Mg6CoMnO8 (P4/mmm, No. 123); r2SCAN+U; B/G ratio 1.46; longitudinal sound velocity 8.77 km s⁻¹; shear sound velocity 5.24 km s⁻¹; average elastic wave velocity vm 5.80 km s⁻¹; Debye temperature 813 K; minimum lattice thermal conductivity κ_min 2.4 W m-1 K-1
Ti3NiPt2 (Cmmm); r²SCAN; AFM–PM transition temperature TN 158 K; magnetic ordering temperature in the mean-field approximation 322 K; Weiss temperature 249 K; bandwidth of spin-wave excitations 599 meV; highest magnon speed 14 km s⁻¹